Calculations on a bilayer with WTe₂ on top of MoTe₂ with r²SCAN+rVV10 yield a binding energy of 17.1 meV/Å², a spacing of 3.90 Å and an interface dipole of -0.0478 eV. With r²SCAN+rVV10, we obtain for a bilayer with SnSe₂ on top of PdS₂ a binding energy of 14.4 meV/Å², a spacing of 3.29 Å and an interface dipole of 0.0397 eV. With r²SCAN+rVV10, we obtain for a bilayer with PtSTe on top of WSe₂ a binding energy of 16.0 meV/Å², a spacing of 3.70 Å and an interface dipole of -0.0211 eV. With r²SCAN+rVV10, we obtain for a bilayer with BiTeI on top of SiH a binding energy of 7.29 meV/Å², a spacing of 2.91 Å and an interface dipole of -0.0198 eV. With r²SCAN+rVV10, we obtain for a bilayer with PtTeS on top of MoTeS a binding energy of 16.9 meV/Å², a spacing of 3.22 Å and an interface dipole of 0.124 eV. Calculations on MgPSe3 on PtTeSe with r²SCAN+rVV10 yield a binding energy of 13.5 meV/Å², a spacing of 3.50 Å and an interface dipole of -0.173 eV. Calculations on a bilayer with WTeS on top of PdSe₂ with r²SCAN+rVV10 yield a binding energy of 16.0 meV/Å², a spacing of 3.24 Å and an interface dipole of 0.0240 eV. Calculations on WS2 on WSe2 with r²SCAN+rVV10 yield a binding energy of 17.7 meV/Å², a spacing of 3.54 Å and an interface dipole of 0.0271 eV. Calculations on MoO3 on BiOBr with r²SCAN+rVV10 yield a binding energy of 7.98 meV/Å², a spacing of 3.02 Å and an interface dipole of -0.0662 eV. With r²SCAN+rVV10, we obtain for WS2 on PtTe2 a binding energy of 15.9 meV/Å², a spacing of 3.59 Å and an interface dipole of 0.0310 eV. With r²SCAN+rVV10, we obtain for a bilayer with BiOBr on top of SiH a binding energy of 7.67 meV/Å², a spacing of 2.77 Å and an interface dipole of -0.152 eV. With r²SCAN+rVV10, we obtain for HfSe2 on PtSeTe (remark: unreliable, as it has next to no gap) a binding energy of 14.3 meV/Å², a spacing of 3.63 Å and an interface dipole of 0.147 eV.